Calculated properties

## tetragonal AsBa₄BiO [I4mm, no. 107], conduction electrons
r2SCAN+SOC results
remark: The undoped crystal's own electrons and holes change the coefficient by 10 μV/K or more up to 10¹⁸ per cm³ at 600 K and up to 10¹⁹ at 900 K, and the second set's often at heavier doping and lower temperature too. Those values hang on the gap, and on giving electrons and holes the same relaxation time. r2SCAN usually makes a gap too narrow. HSE06 gives these bands a gap of 0.70 eV
highest power factor over relaxation time (300 K): 4.2 ×10¹⁰ W/(m K² s)
highest power factor over relaxation time (600 K): 13 ×10¹⁰ W/(m K² s)
highest power factor over relaxation time (900 K): 22 ×10¹⁰ W/(m K² s)

## monoclinic GeIrTe [P2₁/c, no. 14], free holes
r2SCAN+SOC results
remark: The undoped crystal's own electrons and holes change the coefficient by 10 μV/K or more up to 10¹⁸ per cm³ at 900 K, and the second set's often at heavier doping and lower temperature too. Those values hang on the gap, and on giving electrons and holes the same relaxation time. r2SCAN usually makes a gap too narrow. HSE06 gives these bands a gap of 1.32 eV
highest power factor over relaxation time (with a coefficient of at least 100 microvolt per K, 300 K): 17 ×10¹⁰ W/(m K² s)

## triclinic InPO₄·H₂O [P-1, no. 2], conduction electrons
r2SCAN+SOC results
highest power factor over relaxation time (300 K): 2.8 ×10¹⁰ W/(m K² s)
highest power factor over relaxation time (600 K): 7.8 ×10¹⁰ W/(m K² s)
highest power factor over relaxation time (900 K): 14 ×10¹⁰ W/(m K² s)

## trigonal BiCaO₆Sb [P-31c, no. 163], conduction electrons
r2SCAN+SOC results
highest power factor over relaxation time (300 K): 2.8 ×10¹⁰ W/(m K² s)
highest power factor over relaxation time (600 K): 7.6 ×10¹⁰ W/(m K² s)
highest power factor over relaxation time (900 K): 13 ×10¹⁰ W/(m K² s)

## monoclinic LaMoO₅ [P2₁/c, no. 14], conduction electrons
HSE06+SOC results
highest power factor over relaxation time (300 K): 7.9 ×10¹⁰ W/(m K² s)
highest power factor over relaxation time (600 K): 11 ×10¹⁰ W/(m K² s)
highest power factor over relaxation time (900 K): 12 ×10¹⁰ W/(m K² s)

## tetragonal N₂SrTi [P4/nmm, no. 129], free holes
HSE06+SOC results
highest power factor over relaxation time (300 K): 34 ×10¹⁰ W/(m K² s)
highest power factor over relaxation time (600 K): 82 ×10¹⁰ W/(m K² s)
highest power factor over relaxation time (900 K): 120 ×10¹⁰ W/(m K² s)

## La4N2S3 [Pnnm], electrons
r2SCAN+SOC results
highest power factor over relaxation time (300 K): 5.3 ×10¹⁰ W/(m K² s)
highest power factor over relaxation time (600 K): 15 ×10¹⁰ W/(m K² s)
highest power factor over relaxation time (900 K): 23 ×10¹⁰ W/(m K² s)

## orthorhombic C₄H₇ClN₂Na₂O₄S [Imma, no. 74], free holes
r2SCAN+SOC results
highest power factor over relaxation time (300 K): 6.6 ×10¹⁰ W/(m K² s)
highest power factor over relaxation time (600 K): 9.5 ×10¹⁰ W/(m K² s)
highest power factor over relaxation time (900 K): 11 ×10¹⁰ W/(m K² s)

## orthorhombic CaCuS₂ScSe [Cmcm, no. 63], free holes
HSE06+SOC results
highest power factor over relaxation time (with a coefficient of at least 100 microvolt per K, 300 K): 8.7 ×10¹⁰ W/(m K² s)

## triclinic Ba₂BiO₄ [P1, no. 1], free holes
HSE06+SOC results
highest power factor over relaxation time (300 K): 8.3 ×10¹⁰ W/(m K² s)
highest power factor over relaxation time (600 K): 16 ×10¹⁰ W/(m K² s)
highest power factor over relaxation time (900 K): 23 ×10¹⁰ W/(m K² s)

## trigonal MoS₃SeW [P3m1, no. 156], conduction electrons
r2SCAN+SOC results
remark: The undoped crystal's own electrons and holes change the coefficient by 10 μV/K or more up to 10¹⁸ per cm³ at 900 K, and the second set's often at heavier doping and lower temperature too. Those values hang on the gap, and on giving electrons and holes the same relaxation time. r2SCAN usually makes a gap too narrow. HSE06 gives these bands a gap of 1.08 eV
highest power factor over relaxation time (with a coefficient of at least 100 microvolt per K, 300 K): 4.4 ×10¹⁰ W/(m K² s)
highest power factor over relaxation time (with a coefficient of at least 100 microvolt per K, 600 K): 23 ×10¹⁰ W/(m K² s)

## ZnP4 [P41212], holes
r2SCAN+SOC results
remark: The undoped crystal's own electrons and holes change the coefficient by 10 μV/K or more up to 10¹⁸ per cm³ at 900 K, and the second set's often at heavier doping and lower temperature too. Those values hang on the gap, and on giving electrons and holes the same relaxation time. r2SCAN usually makes a gap too narrow. HSE06 gives these bands a gap of 1.55 eV
highest power factor over relaxation time (300 K): 32 ×10¹⁰ W/(m K² s)
highest power factor over relaxation time (600 K): 57 ×10¹⁰ W/(m K² s)
highest power factor over relaxation time (900 K): 72 ×10¹⁰ W/(m K² s)